compound	space group	system	theory	remark	result	experimental value
Nb2Cr2C3	C2/m	-	PBEsol	-	net magnetic moment 0.0 μB per atom	-
Pt2Bi3	P63/mmc	(0001) surface	r2SCAN	-	surface energy 0.5 J/m²	-
orthorhombic intermetallic V₄AlSn	Cmmm	-	r2SCAN	-	shear modulus 81 GPa; Young's modulus 196 GPa	-
tetragonal magnesium cobalt hydride	-	-	r2SCAN	-	density 2.95 g/cm³; energy above competing phases -59 meV/atom; cohesive energy 2.77 eV/atom	density = 2.882 g/cm³
orthorhombic Rb₂MnO₄ (rubidium manganate)	Pnma	-	derived from the RPA on the spins' coupling (on r2SCAN+U's orbitals)	too small to rank the orders	absolute difference in energy between parallel spins and the best other order by the RPA 2 meV per magnetic atom	-
rhombohedral intermetallic MnCo₂Al₄	R-3m	-	r2SCAN	-	largest atomic moment 3.17 μB; magnetisation 0.00 T; size of the spin polarisation at Fermi level 0.00 %; lead of parallel spins over the best other order -16 meV per magnetic atom	-
tetragonal Mg₂SSe	P-4m2	-	r2SCAN's harmonic phonons	-	zero-point shift of the gap at a fixed lattice, with r2SCAN's phonons -210 meV; shift of the gap at 300 K at a fixed lattice, with r2SCAN's phonons -389 meV	-
K2Fe4O7	P-31m	-	r2SCAN+U	-	density 4.26 g/cm³; energy above competing phases -5 meV/atom	-
orthorhombic BaN₈Si₆	Imm2	-	r2SCAN+rVV10	-	net magnetic moment 0.0 μB per atom	-
NiGa2	I4/mmm	(101) surface, no spin	r2SCAN+rVV10	-	work function 4.5 eV	-
tetragonal intermetallic InAlBi₂	I-42d	-	r2SCAN+rVV10	-	formation energy 0.0 eV per atom	-
Mn2ZnN	Cmcm	-	r2SCAN	-	net magnetic moment 0.0 μB per atom	-
tetragonal terbium manganese germanide (TbMn₂Ge₂)	I4/mmm	(112) surface plane	r2SCAN	-	surface energy 1.3 J/m²	-
trigonal yttrium palladium germanide (Y₂Pd₁₂Ge₇)	P-3	(21-31) surface plane	r2SCAN	-	surface energy 1.3 J/m²	-
tetragonal scandium vanadium oxide (ScV₂O₄)	I4₁/amd	-	r2SCAN	-	shear modulus 48 GPa; Young's modulus 134 GPa	-
tetragonal intermetallic ScMg₂Sn	P4/mmm	-	r2SCAN	-	net magnetic moment 0.0 μB per atom	-
hexagonal intermetallic Pt₃In₂	P6₃/mmc	-	the RPA on formation and cohesion (on r2SCAN's orbitals)	from fcc In	formation energy by the RPA -0.553 eV per atom	-
tetragonal BeGe₂N₄Zn	I-4	-	AFQMC on the volume (with the RPA's size correction)	-	bulk modulus by AFQMC 194 GPa; volume by AFQMC 10.32 Å³ per atom; correction by AFQMC to the volume 0.9 %	-
tetragonal lanthanum manganese zinc germanide (La₂Mn₃ZnGe₄)	P-4m2	-	r2SCAN	-	volume 20 Å³ per atom	-
orthorhombic KO₃RbSi	Ama2	-	diffusion Monte Carlo on cohesion (with LDA's fixed nodes, against r2SCAN)	-	correction by diffusion Monte Carlo to the cohesive energy -0.01 eV per atom	-
tetragonal intermetallic Zr₃Pd₄Bi₄	I-42m	-	r2SCAN	-	volume 24 Å³ per atom	-
lithiowodginite (LiO₈Ta₃)	-	-	evGW0 from r2SCAN	-	least direct gap by evGW0 5.71 eV	-
tetragonal intermetallic La₄In	I4/m	-	r2SCAN	-	calculated band gap 0.0 eV	-
rhombohedral cadmium aluminum selenide (Cd₃Al₂Se₆)	R3	-	r2SCAN	-	shear modulus 16 GPa; Young's modulus 42 GPa	-